Relaxed structures from a DFT study of F on S's site in free-standing monolayer GeS (puckered)

They can include metastable forms and reference structures, such as a clean host or a free molecule. Learned potentials proposed many of the starting structures, and made any amorphous part.

A slab (FGe50S49, net moment 1 μB), relaxed in HSE06:
100
Lattice="17.7165 0 0 0 23.2662 0 0 0 19" pbc="T T F"
Ge 14.112 23.029 7.671
Ge 14.165 4.718 7.842
Ge 10.608 23.14 7.834
S 15.964 3.104 7.909
Ge 10.604 4.627 7.877
Ge 10.627 9.249 7.932
Ge 14.19 9.242 7.924
Ge 10.614 13.908 7.945
Ge 14.175 13.899 7.936
Ge 10.602 18.532 7.929
Ge 14.167 18.521 7.916
Ge 0.19 4.521 8.031
Ge 7.044 4.573 7.996
Ge 0.025 9.234 7.972
Ge 3.534 9.23 7.995
Ge 7.069 9.234 7.956
Ge 0.008 13.899 7.974
Ge 3.538 13.901 7.998
Ge 7.062 13.906 7.974
Ge 0.021 18.552 7.987
Ge 3.503 18.603 8.043
Ge 7.053 18.58 7.994
Ge 7.066 23.214 8.015
Ge 17.528 23.227 7.982
S 12.423 3.049 8.063
S 12.346 21.474 8.113
S 15.936 21.471 8.062
S 8.861 2.995 8.223
Ge 3.443 4.38 8.154
S 8.857 7.639 8.241
S 12.408 7.647 8.228
S 15.962 7.632 8.245
S 12.393 12.302 8.234
S 12.388 16.929 8.233
S 15.96 16.946 8.249
S 8.828 21.573 8.24
Ge 3.514 0.144 8.274
S 1.775 7.625 8.321
S 5.306 7.621 8.279
S 1.773 12.29 8.29
S 5.304 12.29 8.29
S 8.84 12.304 8.257
S 15.949 12.295 8.254
S 1.777 16.948 8.322
S 8.817 16.946 8.263
S 5.268 16.996 8.325
S 5.336 2.921 8.438
S 5.246 21.673 8.375
S 1.642 21.884 8.588
S 1.722 2.791 8.761
Ge 16.379 1.691 9.775
S 14.245 0.608 9.901
S 10.753 0.66 10.097
S 10.653 5.294 10.187
S 14.185 5.272 10.176
S 10.631 9.967 10.225
S 14.17 9.965 10.217
S 10.618 14.623 10.24
S 14.165 14.619 10.23
S 10.627 19.255 10.221
S 14.16 19.27 10.206
S 7.24 0.632 10.313
Ge 12.542 2.275 10.322
S 7.112 5.326 10.273
S 17.68 5.3 10.294
S 3.544 9.96 10.287
S 7.09 9.956 10.25
S 17.706 9.965 10.263
S 3.536 14.614 10.297
S 7.069 14.632 10.268
S 17.704 14.613 10.272
S 3.489 19.343 10.338
S 7.078 19.289 10.284
S 17.67 19.272 10.282
S 3.553 5.332 10.358
Ge 12.385 20.883 10.448
Ge 15.905 20.897 10.419
Ge 9.002 2.255 10.507
Ge 8.899 6.917 10.533
Ge 12.427 6.885 10.514
Ge 15.919 6.908 10.539
Ge 8.858 11.567 10.547
Ge 12.402 11.573 10.525
Ge 15.933 11.572 10.548
Ge 12.393 16.225 10.532
Ge 15.932 16.223 10.549
Ge 8.869 20.879 10.544
S 3.769 0.656 10.597
Ge 1.742 6.906 10.62
Ge 5.336 6.938 10.58
Ge 1.765 11.563 10.583
Ge 5.321 11.562 10.582
Ge 1.759 16.211 10.607
Ge 5.298 16.229 10.608
Ge 8.847 16.235 10.556
Ge 5.31 20.914 10.643
Ge 5.53 2.257 10.744
Ge 1.68 20.875 10.788
Ge 2.052 2.268 11.201
F 0.855 0.93 11.329

A slab (FGe50S49, net moment 1 μB), relaxed in HSE06:
100
Lattice="17.7165 0 0 0 23.2662 0 0 0 19" pbc="T T F"
Ge 0.135 23.001 8.019
Ge 3.588 23.12 8.199
Ge 14.262 0.003 8.333
Ge 14.085 4.695 8.316
Ge 17.661 4.681 8.278
Ge 0.005 13.883 8.349
Ge 0.012 18.483 8.274
Ge 3.586 18.503 8.281
Ge 7.126 18.547 8.327
Ge 14.204 18.535 8.317
Ge 10.668 18.566 8.34
Ge 7.125 23.2 8.292
Ge 10.68 23.248 8.334
Ge 3.499 4.578 8.356
Ge 7.052 4.567 8.356
Ge 10.605 4.584 8.364
Ge 3.54 9.236 8.38
Ge 7.054 9.218 8.387
Ge 10.572 9.265 8.377
Ge 14.137 9.284 8.364
Ge 17.711 9.267 8.364
Ge 3.558 13.889 8.355
Ge 7.093 13.9 8.372
Ge 10.626 13.893 8.37
Ge 14.165 13.884 8.36
S 1.851 21.408 8.398
S 5.375 21.55 8.544
S 1.658 3.005 8.564
S 5.262 2.959 8.614
S 15.884 3.113 8.603
S 15.919 7.678 8.65
S 1.801 16.901 8.598
S 5.363 16.921 8.639
S 15.946 16.895 8.615
S 8.915 21.614 8.606
S 16.02 21.606 8.591
S 12.48 21.658 8.621
S 8.836 2.967 8.651
S 12.402 3.007 8.656
S 1.757 7.646 8.674
S 5.285 7.606 8.697
S 8.827 7.623 8.688
S 12.358 7.678 8.656
S 1.78 12.285 8.667
S 5.326 12.289 8.681
S 8.855 12.29 8.686
S 12.39 12.279 8.677
S 15.942 12.281 8.666
S 12.429 16.95 8.659
S 8.902 16.954 8.658
F 0.413 0.428 9.85
S 3.446 0.561 10.472
S 7.055 0.624 10.59
S 10.662 0.664 10.629
S 14.305 0.707 10.615
S 17.673 5.328 10.6
S 14.131 5.373 10.628
S 0.014 14.618 10.636
S 3.561 14.626 10.642
S 0.038 19.213 10.555
S 3.571 19.265 10.565
S 7.123 19.298 10.606
S 10.687 19.325 10.618
S 14.234 19.305 10.601
Ge 1.373 2.015 10.696
S 3.487 5.251 10.659
S 7.048 5.256 10.657
S 10.607 5.305 10.657
S 3.536 9.965 10.67
S 7.07 9.956 10.676
S 10.605 9.966 10.676
S 14.158 9.97 10.667
S 17.709 9.97 10.661
S 7.108 14.635 10.662
S 10.645 14.629 10.66
S 14.18 14.61 10.65
Ge 1.793 20.856 10.751
Ge 5.197 2.166 10.882
Ge 8.841 2.231 10.937
Ge 12.495 2.262 10.949
Ge 15.937 2.519 10.894
Ge 12.351 6.957 10.95
Ge 15.915 6.958 10.939
Ge 1.788 16.234 10.909
Ge 5.333 16.239 10.94
Ge 15.956 16.222 10.921
Ge 5.335 20.901 10.857
Ge 8.896 20.919 10.903
Ge 12.469 20.934 10.907
Ge 16.035 20.86 10.887
Ge 1.745 6.899 10.957
Ge 5.272 6.851 10.981
Ge 8.815 6.878 10.974
Ge 1.769 11.576 10.963
Ge 5.309 11.57 10.975
Ge 8.837 11.57 10.98
Ge 12.382 11.573 10.974
Ge 15.936 11.577 10.963
Ge 8.881 16.245 10.955
Ge 12.422 16.23 10.954

A slab (FGe50S49, charge -1), relaxed in r2SCAN+rVV10:
100
Lattice="17.6653 0 0 0 23.0312 0 0 0 19" pbc="T T F"
Ge 14.049 22.813 7.677
Ge 14.169 4.618 7.899
Ge 10.561 18.348 7.929
Ge 0.038 18.425 7.949
Ge 14.122 18.392 7.91
S 15.881 21.287 7.943
Ge 10.564 22.908 7.865
Ge 17.457 0.136 7.953
S 15.909 2.996 8
Ge 10.612 4.567 7.953
Ge 0.028 9.143 8.025
Ge 7.048 9.14 8.027
Ge 10.605 9.171 7.999
Ge 14.16 9.157 7.982
Ge 0.011 13.788 7.992
Ge 3.529 13.785 8.03
Ge 7.039 13.78 8.011
Ge 10.586 13.786 7.979
Ge 14.14 13.786 7.955
Ge 7.035 18.392 8.003
Ge 7.026 22.97 8.048
S 12.404 2.983 8.145
Ge 0.137 4.418 8.07
Ge 7.035 4.544 8.059
Ge 3.522 9.137 8.057
Ge 3.497 18.455 8.062
S 12.275 21.23 8.091
Ge 3.407 4.317 8.213
S 12.354 16.759 8.219
S 15.918 16.81 8.218
Ge 3.457 0.108 8.27
S 8.845 2.963 8.277
S 15.921 7.55 8.303
S 8.84 7.56 8.312
S 12.377 7.575 8.29
S 1.768 12.175 8.32
S 5.286 12.165 8.329
S 8.816 12.177 8.295
S 12.364 12.183 8.266
S 15.908 12.181 8.279
S 8.787 16.743 8.259
S 1.777 16.789 8.309
S 5.251 16.815 8.318
S 8.787 21.337 8.259
S 1.773 7.536 8.377
S 5.287 7.526 8.351
S 5.233 21.418 8.395
S 5.329 2.898 8.475
S 1.621 21.677 8.62
S 1.696 2.717 8.803
S 14.197 0.503 9.93
Ge 16.366 1.593 9.957
S 10.713 0.613 10.143
S 14.157 5.205 10.244
S 14.137 14.509 10.238
S 10.592 19.03 10.222
S 14.139 19.112 10.188
S 17.618 19.126 10.224
S 10.637 5.232 10.266
S 7.101 5.266 10.349
S 3.529 9.87 10.347
S 7.069 9.863 10.319
S 10.608 9.886 10.292
S 14.137 9.883 10.276
S 17.657 9.88 10.316
S 3.519 14.49 10.324
S 7.045 14.489 10.302
S 10.597 14.487 10.269
S 17.649 14.504 10.279
S 7.064 19.051 10.3
Ge 15.895 20.829 10.272
S 7.211 0.608 10.351
Ge 12.567 2.165 10.4
S 3.532 5.242 10.43
S 17.628 5.218 10.355
S 3.484 19.122 10.361
Ge 12.351 20.682 10.427
Ge 12.365 16.114 10.522
Ge 15.892 16.139 10.523
S 3.767 0.639 10.605
Ge 8.984 2.21 10.557
Ge 12.417 6.813 10.581
Ge 15.886 6.823 10.608
Ge 8.888 6.85 10.608
Ge 1.758 11.481 10.619
Ge 5.301 11.473 10.626
Ge 8.833 11.481 10.592
Ge 12.378 11.495 10.566
Ge 15.894 11.494 10.582
Ge 1.749 16.111 10.597
Ge 5.28 16.106 10.61
Ge 8.823 16.097 10.562
Ge 8.844 20.646 10.558
Ge 1.721 6.815 10.68
Ge 5.306 6.85 10.655
Ge 5.293 20.677 10.66
Ge 5.504 2.232 10.78
Ge 1.676 20.726 10.788
Ge 1.976 2.135 11.238
F 0.908 0.685 11.323

A slab (FGe50S49, charge -1), relaxed in r2SCAN+rVV10:
100
Lattice="17.6653 0 0 0 23.0312 0 0 0 19" pbc="T T F"
Ge 13.976 4.743 8.131
Ge 14.124 13.745 8.119
Ge 0.019 13.754 8.128
Ge 10.575 13.772 8.141
Ge 0.032 18.324 8.063
Ge 14.173 18.332 8.071
Ge 3.58 18.388 8.1
Ge 7.128 18.395 8.113
Ge 10.653 18.355 8.087
Ge 0.116 22.859 8.057
Ge 7.147 22.932 8.15
Ge 14.249 22.965 8.111
Ge 17.633 4.606 8.185
Ge 6.983 9.079 8.25
Ge 0.016 9.173 8.205
Ge 10.46 9.203 8.203
Ge 14.073 9.233 8.174
Ge 3.55 13.77 8.151
Ge 7.045 13.791 8.16
Ge 3.62 22.946 8.22
Ge 10.678 22.999 8.152
Ge 6.943 4.444 8.35
Ge 10.551 4.521 8.288
Ge 3.518 9.102 8.261
S 1.839 21.244 8.284
S 5.409 21.274 8.331
S 15.988 21.3 8.338
S 15.762 3.173 8.393
S 12.338 12.148 8.437
S 15.904 12.148 8.437
S 1.818 16.741 8.375
S 8.887 16.744 8.392
S 12.409 16.727 8.387
S 15.92 16.701 8.355
S 5.344 16.783 8.411
S 8.94 21.336 8.383
S 12.457 21.37 8.368
Ge 3.364 4.348 8.466
S 15.859 7.63 8.486
S 12.265 7.66 8.474
S 1.784 12.158 8.465
S 5.3 12.164 8.486
S 8.798 12.181 8.469
S 8.793 2.908 8.587
S 12.39 3 8.562
S 1.742 7.536 8.59
S 5.235 7.466 8.613
S 8.763 7.518 8.566
S 5.195 2.821 8.707
S 1.461 2.866 8.832
F 0.243 0.192 9.962
S 0.037 18.98 10.346
S 10.716 0.584 10.446
S 14.35 0.553 10.395
S 14.146 14.447 10.407
S 0.021 14.478 10.413
S 3.557 14.501 10.433
S 7.08 14.52 10.445
S 10.614 14.476 10.431
S 14.199 19.044 10.362
S 3.573 19.091 10.391
S 7.145 19.058 10.391
S 10.693 19.053 10.372
S 3.551 0.289 10.5
S 7.145 0.472 10.477
S 17.54 5.324 10.513
S 14.035 5.436 10.452
S 3.516 9.887 10.534
S 7.029 9.877 10.521
S 10.539 9.916 10.497
S 14.096 9.911 10.476
S 17.65 9.902 10.493
S 7.006 5.182 10.633
S 10.566 5.273 10.568
Ge 15.982 20.625 10.644
Ge 1.782 20.668 10.616
Ge 15.703 2.595 10.682
S 3.436 5.185 10.703
Ge 12.323 11.518 10.75
Ge 1.786 16.108 10.683
Ge 5.317 16.134 10.713
Ge 8.865 16.121 10.699
Ge 12.395 16.075 10.693
Ge 15.91 16.078 10.666
Ge 5.352 20.737 10.654
Ge 8.916 20.662 10.683
Ge 12.451 20.681 10.658
Ge 8.892 2.087 10.844
Ge 12.66 2.183 10.834
Ge 12.267 6.985 10.784
Ge 15.813 6.987 10.799
Ge 1.758 11.507 10.777
Ge 5.282 11.497 10.795
Ge 8.776 11.514 10.778
Ge 15.881 11.513 10.75
Ge 5.194 1.878 10.943
Ge 0.636 1.996 10.907
Ge 1.692 6.846 10.897
Ge 5.232 6.779 10.924
Ge 8.764 6.819 10.873

A slab (FGe50S49, charge -1), relaxed in r2SCAN+rVV10:
100
Lattice="17.6653 0 0 0 23.0312 0 0 0 19" pbc="T T F"
Ge 0.001 4.652 8.095
Ge 3.564 4.601 8.21
Ge 14.105 4.598 8.209
Ge 0.001 9.21 8.214
Ge 3.56 9.199 8.23
Ge 14.108 9.197 8.228
Ge 0.001 13.799 8.244
Ge 14.121 13.792 8.249
Ge 3.481 22.891 8.231
Ge 14.186 22.892 8.233
Ge 7.048 4.485 8.278
Ge 10.62 4.484 8.278
Ge 7.095 9.171 8.254
Ge 10.572 9.171 8.253
Ge 3.546 13.793 8.251
Ge 7.078 13.78 8.262
Ge 10.588 13.779 8.26
Ge 0.001 18.396 8.286
Ge 3.561 18.359 8.265
Ge 7.075 18.369 8.284
Ge 10.59 18.369 8.282
Ge 14.106 18.359 8.263
Ge 7.045 22.982 8.326
Ge 10.621 22.981 8.324
S 1.74 3.064 8.469
S 15.93 3.061 8.469
S 1.778 7.608 8.504
S 5.317 7.582 8.535
S 12.35 7.582 8.533
S 15.89 7.607 8.504
S 1.772 12.185 8.532
S 5.307 12.173 8.544
S 12.36 12.173 8.542
S 15.896 12.185 8.531
S 5.335 16.728 8.543
S 12.332 16.729 8.54
S 1.774 16.759 8.543
S 15.893 16.759 8.541
S 1.792 21.227 8.533
S 15.875 21.228 8.533
S 5.248 2.92 8.569
S 8.833 2.894 8.601
S 12.42 2.918 8.569
S 8.833 7.539 8.563
S 8.833 12.159 8.551
S 8.833 16.755 8.579
S 5.304 21.348 8.595
S 12.362 21.347 8.592
S 8.833 21.388 8.614
Ge 0 22.9 8.756
S 0.001 5.319 10.432
S 3.291 0.631 10.474
S 14.374 0.63 10.477
S 3.527 5.287 10.514
S 14.141 5.287 10.514
S 0.001 9.884 10.518
S 3.536 9.879 10.533
S 14.131 9.878 10.531
S 0 14.473 10.54
S 3.539 14.467 10.549
S 14.127 14.467 10.546
S 10.667 0.65 10.611
S 7 0.651 10.613
S 7.05 5.23 10.561
S 10.618 5.23 10.561
S 7.072 9.87 10.553
S 10.596 9.87 10.552
S 7.073 14.443 10.563
S 10.594 14.444 10.562
S 0 19.033 10.588
S 3.574 18.968 10.558
S 14.092 18.969 10.556
S 7.075 19.054 10.583
S 10.592 19.055 10.582
F 0.003 22.501 10.579
Ge 1.456 2.377 10.717
Ge 16.202 2.378 10.721
Ge 1.769 6.897 10.801
Ge 5.3 6.868 10.833
Ge 12.368 6.868 10.831
Ge 15.898 6.897 10.801
Ge 1.769 11.489 10.827
Ge 5.306 11.48 10.841
Ge 12.362 11.479 10.839
Ge 15.897 11.489 10.825
Ge 1.772 16.089 10.836
Ge 5.311 16.074 10.843
Ge 12.356 16.075 10.84
Ge 15.894 16.089 10.835
Ge 5.079 2.19 10.864
Ge 8.834 2.222 10.905
Ge 12.586 2.19 10.865
Ge 8.834 6.818 10.857
Ge 8.834 11.479 10.852
Ge 8.834 16.052 10.871
Ge 1.803 20.646 10.854
Ge 5.273 20.633 10.879
Ge 12.393 20.634 10.876
Ge 15.863 20.645 10.854
Ge 8.833 20.669 10.895

A slab (FGe50S49, charge -1), relaxed in HSE06:
100
Lattice="17.7165 0 0 0 23.2662 0 0 0 19" pbc="T T F"
Ge 14.081 23.014 7.549
Ge 14.161 18.573 7.745
Ge 10.585 23.107 7.74
Ge 14.238 4.619 7.838
Ge 10.638 9.225 7.847
Ge 14.204 9.214 7.84
Ge 0.011 13.908 7.813
Ge 7.058 13.902 7.827
Ge 10.616 13.908 7.787
Ge 14.181 13.906 7.766
Ge 10.584 18.523 7.76
Ge 0.036 18.607 7.801
Ge 7.047 18.564 7.849
S 15.932 21.506 7.804
Ge 17.5 0.137 7.906
Ge 10.652 4.585 7.869
Ge 0.027 9.203 7.894
Ge 3.53 9.2 7.923
Ge 7.072 9.205 7.882
Ge 3.535 13.906 7.853
Ge 3.508 18.635 7.926
S 12.298 21.424 7.945
S 15.979 2.995 8.009
Ge 7.051 4.555 7.99
S 12.387 16.935 8.029
S 15.964 16.988 8.044
Ge 7.04 23.189 7.96
S 12.452 3.004 8.077
Ge 0.156 4.416 8.054
S 1.772 12.295 8.149
S 8.841 12.301 8.11
S 12.4 12.306 8.08
S 15.953 12.302 8.102
S 8.804 16.913 8.076
S 1.781 16.969 8.148
S 8.798 21.542 8.136
Ge 3.468 0.114 8.235
S 8.875 2.985 8.206
Ge 3.413 4.326 8.175
S 5.307 7.601 8.237
S 8.866 7.624 8.19
S 12.417 7.635 8.169
S 15.968 7.616 8.203
S 5.298 12.287 8.152
S 5.26 16.985 8.156
S 1.777 7.605 8.276
S 5.238 21.647 8.308
S 5.346 2.914 8.444
S 1.632 21.903 8.547
S 1.72 2.739 8.837
S 14.218 0.445 9.808
S 10.745 0.58 10.019
Ge 16.391 1.53 9.951
S 14.174 14.658 10.039
S 14.172 19.287 10.022
S 10.639 10.002 10.118
S 14.175 10.003 10.111
S 3.526 14.632 10.14
S 7.066 14.63 10.11
S 10.627 14.636 10.067
S 17.696 14.65 10.091
S 7.079 19.216 10.147
S 10.616 19.191 10.055
S 17.656 19.304 10.077
Ge 15.927 21.014 10.121
S 10.669 5.297 10.168
S 14.193 5.277 10.163
S 3.542 9.992 10.191
S 7.094 9.985 10.153
S 17.707 10.002 10.163
S 3.492 19.293 10.229
S 7.255 0.582 10.263
Ge 12.605 2.116 10.307
S 7.124 5.334 10.26
S 17.684 5.308 10.302
Ge 12.398 16.264 10.323
Ge 15.933 16.285 10.336
Ge 12.376 20.848 10.272
S 3.552 5.336 10.356
Ge 1.763 11.603 10.449
Ge 5.32 11.595 10.449
Ge 8.864 11.603 10.407
Ge 12.41 11.615 10.38
Ge 15.935 11.616 10.405
Ge 5.297 16.242 10.435
Ge 8.847 16.241 10.37
Ge 1.751 16.25 10.423
Ge 8.866 20.804 10.419
Ge 9.031 2.183 10.467
Ge 5.338 6.937 10.545
Ge 8.919 6.92 10.489
Ge 12.447 6.886 10.465
Ge 15.921 6.904 10.513
Ge 5.31 20.841 10.548
S 3.803 0.616 10.575
Ge 1.734 6.909 10.587
Ge 5.556 2.202 10.732
Ge 1.672 20.882 10.676
Ge 2.099 2.198 11.263
F 0.938 0.843 11.451

A slab (FGe50S49, charge -2, net moment 1 μB), relaxed in r2SCAN+rVV10:
100
Lattice="17.6653 0 0 0 23.0312 0 0 0 19" pbc="T T F"
Ge 17.647 4.53 7.741
S 1.904 3.208 8.248
Ge 3.685 4.798 8.216
Ge 17.634 18.33 8.218
Ge 3.431 22.904 8.179
Ge 3.541 13.755 8.347
Ge 3.524 18.355 8.253
Ge 7.038 18.396 8.312
Ge 10.569 18.425 8.338
Ge 14.104 18.398 8.294
Ge 10.564 22.941 8.322
Ge 17.608 22.927 8.305
Ge 7.032 0.005 8.402
Ge 3.521 9.181 8.421
Ge 7.096 13.772 8.385
Ge 10.628 13.796 8.407
Ge 14.121 13.781 8.391
Ge 17.649 13.766 8.353
S 1.714 21.225 8.382
S 15.84 21.292 8.439
Ge 14.103 23.012 8.411
Ge 14.192 9.039 8.523
Ge 10.694 9.076 8.518
Ge 17.608 9.111 8.451
Ge 7.199 9.22 8.458
S 1.763 16.72 8.529
S 8.781 21.328 8.539
S 12.322 21.316 8.526
S 5.252 21.369 8.533
Ge 7.091 4.509 8.558
Ge 10.683 4.455 8.577
Ge 14.315 4.462 8.628
S 5.293 16.742 8.593
S 15.854 16.732 8.561
S 8.803 16.78 8.624
S 12.339 16.788 8.624
S 1.743 7.564 8.732
S 5.392 7.677 8.716
S 1.762 12.161 8.669
S 5.326 12.152 8.674
S 8.874 12.183 8.722
S 12.37 12.17 8.73
S 15.885 12.174 8.703
S 8.846 2.908 8.842
S 5.194 3.05 8.815
S 8.891 7.532 8.821
S 12.478 2.889 8.866
S 16.234 2.994 8.868
S 12.431 7.456 8.885
S 15.94 7.462 8.891
F 17.597 0.117 10.11
S 3.157 0.494 10.447
Ge 1.981 2.637 10.526
S 17.638 19.014 10.477
S 3.487 19.06 10.523
S 10.581 0.472 10.636
S 3.59 5.467 10.59
S 3.526 14.489 10.621
S 17.66 14.514 10.624
S 7 19.114 10.583
S 10.562 19.103 10.6
S 14.129 19.113 10.566
S 14.202 0.415 10.681
S 6.979 0.51 10.669
S 0.011 9.906 10.737
S 3.548 9.909 10.714
S 7.063 14.498 10.661
S 10.597 14.543 10.681
S 14.121 14.527 10.665
Ge 1.703 20.677 10.709
S 7.075 5.28 10.829
S 7.116 9.927 10.751
S 10.64 9.884 10.783
S 14.156 9.898 10.783
Ge 1.763 16.133 10.844
Ge 5.217 20.732 10.823
Ge 8.781 20.75 10.849
Ge 15.915 20.729 10.753
Ge 12.358 20.762 10.839
S 14.226 5.139 10.935
S 10.639 5.175 10.875
Ge 5.284 16.115 10.892
Ge 8.814 16.148 10.921
Ge 15.894 16.148 10.873
Ge 12.366 16.167 10.924
Ge 5.366 6.983 11.013
Ge 1.769 11.515 10.981
Ge 5.319 11.521 10.981
Ge 8.89 11.52 11.028
Ge 12.397 11.504 11.035
Ge 15.914 11.512 11.014
Ge 12.498 1.923 11.096
Ge 8.743 1.986 11.08
Ge 4.527 2.377 11.057
Ge 17.101 2.865 11.105
Ge 8.891 6.815 11.124
Ge 1.808 6.949 11.07
S 0.077 5.281 11.151
Ge 12.438 6.736 11.185
Ge 15.931 6.799 11.259

A slab (FGe50S49, charge +1), relaxed in HSE06:
100
Lattice="17.7165 0 0 0 23.2662 0 0 0 19" pbc="T T F"
Ge 17.582 22.849 7.773
Ge 14.099 22.883 8.013
S 16.03 3.207 8.307
Ge 0.126 4.802 8.328
Ge 14.157 4.78 8.334
S 15.893 21.277 8.342
Ge 10.614 23.159 8.293
Ge 3.637 4.621 8.417
Ge 7.165 4.639 8.427
Ge 10.651 4.66 8.373
Ge 0.035 18.406 8.407
Ge 14.146 18.41 8.409
Ge 7.062 23.261 8.437
Ge 3.471 0.133 8.515
S 12.477 3.069 8.505
Ge 0.05 9.289 8.54
Ge 10.646 9.268 8.549
Ge 14.185 9.299 8.518
Ge 3.523 18.512 8.513
Ge 7.056 18.542 8.536
Ge 10.597 18.481 8.493
Ge 3.609 9.246 8.581
Ge 7.107 9.207 8.589
Ge 0.029 13.844 8.564
Ge 3.577 13.846 8.605
Ge 7.09 13.854 8.614
Ge 10.612 13.859 8.595
Ge 14.177 13.852 8.557
S 12.328 21.451 8.589
S 1.769 3.044 8.681
S 5.388 3.011 8.707
S 8.922 3.006 8.663
S 8.821 21.619 8.724
S 8.899 7.62 8.835
S 1.822 7.651 8.822
S 12.431 7.66 8.792
S 15.973 7.683 8.764
S 15.951 16.85 8.779
S 1.809 16.85 8.84
S 12.363 16.862 8.841
S 5.215 21.75 8.822
S 5.338 7.568 8.868
S 1.804 12.241 8.905
S 5.339 12.237 8.939
S 8.853 12.243 8.929
S 15.961 12.249 8.877
S 12.395 12.26 8.893
S 5.296 16.948 8.906
S 8.811 16.929 8.894
S 1.667 21.816 8.885
Ge 16.463 1.29 9.487
S 14.404 0.59 10.255
S 10.803 0.694 10.553
S 7.171 0.723 10.724
Ge 12.64 2.285 10.747
S 10.71 5.239 10.709
S 0.01 5.311 10.669
S 14.225 5.263 10.667
S 17.691 19.232 10.673
S 14.185 19.271 10.675
Ge 15.954 20.877 10.742
S 3.504 0.948 10.796
S 3.548 5.192 10.763
S 7.164 5.246 10.762
S 14.193 9.924 10.838
S 14.178 14.589 10.848
S 10.621 19.31 10.759
S 3.479 19.365 10.783
S 7.045 19.386 10.797
F 17.374 1.819 10.942
S 0.022 9.911 10.857
S 3.571 9.898 10.889
S 7.108 9.871 10.898
S 10.656 9.907 10.866
S 0.006 14.582 10.855
S 3.553 14.584 10.899
S 7.079 14.608 10.904
S 10.616 14.598 10.888
Ge 12.418 20.89 10.945
Ge 9.014 2.29 10.959
Ge 5.456 2.393 11.038
Ge 1.946 2.796 11.016
Ge 15.951 6.913 11.032
Ge 8.86 20.955 11.044
Ge 5.382 6.819 11.133
Ge 8.95 6.849 11.107
Ge 1.783 6.879 11.087
Ge 12.459 6.862 11.062
Ge 15.951 16.199 11.11
Ge 1.654 20.872 11.136
Ge 5.256 20.98 11.104
Ge 1.797 11.514 11.196
Ge 5.347 11.497 11.227
Ge 8.874 11.495 11.215
Ge 12.419 11.527 11.183
Ge 15.963 11.529 11.171
Ge 1.775 16.189 11.157
Ge 5.306 16.209 11.208
Ge 8.849 16.215 11.198
Ge 12.401 16.196 11.154

A slab (FGe50S49, net moment 1 μB), relaxed in HSE06:
100
Lattice="17.7165 0 0 0 23.2662 0 0 0 19" pbc="T T F"
Ge 14.113 22.997 7.662
Ge 14.172 4.718 7.849
Ge 10.612 23.116 7.833
S 15.974 3.107 7.898
Ge 10.607 4.624 7.887
Ge 17.534 23.192 7.94
Ge 0.199 4.524 8.041
Ge 7.047 4.567 8.009
Ge 0.032 9.24 8.034
Ge 7.077 9.238 8.021
Ge 14.196 9.247 7.986
Ge 10.632 9.252 7.995
Ge 10.618 13.897 8.032
Ge 14.18 13.887 8.02
Ge 0.026 18.52 8.024
Ge 10.605 18.506 7.978
Ge 14.171 18.492 7.957
Ge 7.057 18.554 8.043
Ge 7.071 23.198 8.02
S 12.431 3.046 8.056
Ge 3.542 9.235 8.059
Ge 0.014 13.886 8.056
Ge 3.545 13.89 8.084
Ge 7.068 13.896 8.063
Ge 3.51 18.574 8.084
S 12.348 21.449 8.123
S 15.94 21.442 8.059
S 8.866 2.988 8.223
Ge 3.448 4.374 8.165
Ge 3.516 0.133 8.275
S 5.314 7.622 8.325
S 8.863 7.638 8.288
S 12.414 7.647 8.271
S 15.968 7.633 8.286
S 8.846 12.293 8.347
S 12.398 12.291 8.321
S 15.954 12.285 8.339
S 8.821 16.925 8.332
S 12.392 16.905 8.298
S 15.964 16.919 8.308
S 8.832 21.553 8.254
S 5.339 2.911 8.443
S 1.782 7.627 8.365
S 1.78 12.279 8.377
S 5.311 12.28 8.38
S 1.783 16.923 8.384
S 5.275 16.973 8.392
S 5.249 21.661 8.386
S 1.644 21.873 8.594
S 1.722 2.785 8.764
Ge 16.396 1.662 9.736
S 14.254 0.596 9.883
S 10.761 0.652 10.091
S 10.661 5.271 10.202
S 14.193 5.25 10.188
S 14.168 19.269 10.237
S 7.244 0.622 10.315
Ge 12.554 2.264 10.312
S 7.118 5.303 10.292
S 17.687 5.281 10.312
S 7.096 9.935 10.325
S 10.637 9.945 10.297
S 14.176 9.945 10.288
S 17.712 9.945 10.334
S 10.623 14.617 10.325
S 14.171 14.612 10.311
S 7.081 19.292 10.322
S 10.633 19.254 10.26
S 17.674 19.268 10.309
S 3.559 5.314 10.375
S 3.55 9.94 10.36
S 3.541 14.606 10.382
S 7.074 14.625 10.355
S 17.709 14.607 10.352
S 3.493 19.346 10.367
Ge 15.913 20.899 10.425
Ge 9.009 2.244 10.506
Ge 12.435 6.858 10.547
Ge 12.391 20.884 10.465
S 3.764 0.647 10.598
Ge 5.344 6.913 10.618
Ge 8.906 6.889 10.571
Ge 15.925 6.884 10.572
Ge 8.865 11.543 10.632
Ge 12.408 11.549 10.608
Ge 15.938 11.55 10.629
Ge 8.852 16.231 10.632
Ge 12.399 16.222 10.603
Ge 15.937 16.22 10.616
Ge 8.873 20.882 10.566
Ge 5.529 2.244 10.749
Ge 1.748 6.884 10.656
Ge 1.771 11.541 10.665
Ge 5.327 11.539 10.666
Ge 1.764 16.207 10.676
Ge 5.303 16.225 10.682
Ge 5.312 20.922 10.661
Ge 1.682 20.878 10.804
Ge 2.052 2.265 11.206
F 0.844 0.936 11.338
